Simulation summary

CH3NC(CH2)N adsorbed on Si-terminated NiSi2(111) by RPBE//rev-vdW-DF2 (remark: the same calculation in rev-vdW-DF2 missed its lab check) => formation energy taking CH4(g), NH3(g) and H2(g) as reference states 4.89 eV
beta-WB (Cmcm), (001) single crystal, in-plane transport perpendicular to [100], fully diffuse surface scattering (p = 0) by r²SCAN + a Boltzmann size-effect model (remark: not checked against measurements; its bulk resistivity comes from a calculation that missed its lab check) => thin-film resistivity at 295 K and 5 nm thickness 22.7 μΩ·cm, thin-film resistivity at 295 K and 10 nm thickness 17.3 μΩ·cm, thin-film resistivity at 295 K and 20 nm thickness 14.6 μΩ·cm
zinc-blende AlAs (F-43m), interstitial H, charge -1, no free-carrier scattering, 1e20 defects/cm³, 300 K, relaxation-time approximation by r²SCAN + T-matrix and Boltzmann transport (remark: this method missed its lab check on dopants that give free carriers; the defect's scattering is probably a little low) => frequency below which phonons contribute 50% of κ_L 1.7 THz, MFP below which phonons contribute 50% of the lattice thermal conductivity 380 nm
CO adsorbed on bare W(110), coverage 0.88 per nm², intact by RPA@PBEsol//r²SCAN+rVV10 (remark: not checked against measurements; the RPA's k-mesh may be too coarse) => adsorption energy (negative if bound) -1.48 eV
the reaction dmbd* + O* → CH3C(CH)C(CH2)CH3* + OH* on Ru(10-11), dmbd: 2,3-dimethylbutadiene by r²SCAN+rVV10//rev-vdW-DF2 (remark: not checked against measurements) => ΔE_rxn (species adsorbed separately) 0.05 eV
Si(OH)2-Si bond cleavage on model Si(100) (edge of a Si10 cage, H caps, etching species: HF, solvent: water), 3 additional explicit H₂O, etchant at 1 mol L⁻¹, associative reaction path by B3LYP-D4/C-PCM (remark: this method missed its lab check; the vibrations don't confirm a saddle) => G(top) − G(bottom) at 25 °C for the two points that set the ωB97M-V barrier 80.1 kJ mol⁻¹
YF3(010) surface, ligand transfer F* + Hhfac → hfac* + HF, which hands hfac to a top Y atom (originally bonded to 8 F), lateral cell area of 1.66 nm² by transition-state theory on rev-vdW-DF2//r²SCAN+rVV10 (remark: r2SCAN+rVV10 missed its lab check on barriers; the products lie above the transition state) => log10 of the reaction rate per free site (s⁻¹) from the gas at 1 Torr and 150 °C 2.2, log10 of the reaction rate per free site (s⁻¹) from the gas at 1 Torr and 250 °C 1.7, log10 of the reaction rate per free site (s⁻¹) from the gas at 1 Torr and 350 °C 1.4, log10 k_ads→TS (s⁻¹) at 150 °C, adsorbed state as reactant 6.1, log10 k_ads→TS (s⁻¹) at 250 °C, adsorbed state as reactant 7.5, log10 k_ads→TS (s⁻¹) at 350 °C, adsorbed state as reactant 8.5
ferroelectric Pca2_1 Hf0.5Zr0.5O2(001) film sandwiched between W(110) electrodes under short-circuit conditions, 8 cation planes thick, ordered alloy, bcc W strained to fit the film, abrupt single-domain model, polarization counted from cubic fluorite, with Nb in place of all the outermost cations and 1/2 O added for each outermost cation at its top interface, polarized away from the top interface, planes counted from the interface that the polarization points away from by r²SCAN+rVV10 (remark: not checked against measurements) => local cation–anion polar displacement normal to the interface at cation plane 1 0.05 Å, local cation–anion polar displacement normal to the interface at cation plane 2 0.29 Å, local cation–anion polar displacement normal to the interface at cation plane 3 0.30 Å, local cation–anion polar displacement normal to the interface at cation plane 4 0.31 Å, local cation–anion polar displacement normal to the interface at cation plane 5 0.31 Å, local cation–anion polar displacement normal to the interface at cation plane 6 0.31 Å
a-In–Ga–Zn–O with cation ratio In:Ga:Zn = 2:3:1, O atom (bonded to 1 In and 2 Ga at 1.83 to 2.16 Å), non-defective cell, melt-quench realization 1 by LAK on r²SCAN geometries (remark: such values missed their lab check; a learned potential made the glass; the sign means little, as η is near 1) => C_Q(¹⁷O) 3.45 MHz
CoCl2(10-14) surface, reaction Co* + DME(g) → Co(DME)* (DME = 1,2-dimethoxyethane) at a top Co atom (originally bonded to 5 Cl), lateral cell area of 1.49 nm² by r²SCAN+rVV10 (remark: not checked against measurements) => reaction energy of the ligand's uptake -1.08 eV
gaseous GaMeF2, name: difluoro(methyl)gallium by ωB97X-D3(BJ) => zero-point vibrational energy 1.101 eV, lowest harmonic frequency 72 cm^-1, highest harmonic frequency 3185 cm^-1
gas-phase electron–PbF3 collision process yielding the PbF2⁺ fragment ion, a neutral F atom and 2 free electrons by ωB97M-V//ωB97X-D3(BJ) (remark: not checked against measurements) => 0 K thermochemical limit for the reaction 12.88 eV
dissociative attachment process e + CrO2Cl → Cl⁻ + CrO2 in the gas phase by ωB97M-V//ωB97X-D3(BJ) (remark: not checked against measurements; the double hybrid and the other functionals disagree) => 0 K thermochemical limit for the reaction -0.12 eV
ZrC (Fm-3m), γ-line for a rigid shift of 1/2[1-10] on the (110) plane by LDA on r²SCAN geometries (remark: not checked against measurements) => unstable stacking energy, atoms relaxed only perpendicular to the fault plane 2409 mJ/m²
(0001) face of wurtzite-structure ZnO after hydroxylation, carrying 5.6 OH bridges per nm², surface Zn atom (bonded to 4 O; 1.2 Å below the adsorbate-free surface's top heavy atom; one of 3 alike) beside the adsorbed product of the step O-H* + InMe3 → O-InMe2* + CH4, surface coverage 0.92 nm⁻² by PBEsol ΔSCF on r²SCAN+rVV10 geometries (remark: its lab check passed, but had no case like this; the slab has an unscreened polarization field; the slab's own field lowers the top's lines by roughly 0.2 eV against the substrate's; the product may have lower forms) => Zn 2p3/2 BE shift from the substrate signal 0.50 eV
non-crystalline HfO2 with 6.7 surface OH groups per square nanometer, H2 adsorbed on a full inhibitor layer of acetic acid (bound by AcOH + OH* → C2H3O2* + H2O; 6.7 per nm²), lateral cell area: 1.19 nm² by transition-state theory on HSE06-D3(BJ)//r²SCAN+rVV10 (remark: r2SCAN+rVV10 missed its lab check on layers' densities and losses; one patch of a glass that a learned potential made) => activation energy of non-dissociative desorption at 250 °C (Arrhenius) 0.01 eV, log10[k_des,mol (s⁻¹)] at 150 °C 12.3, log10[k_des,mol (s⁻¹)] at 250 °C 12.4, log10[k_des,mol (s⁻¹)] at 350 °C 12.4, log10[k_des,mol (s⁻¹)] at 450 °C 12.4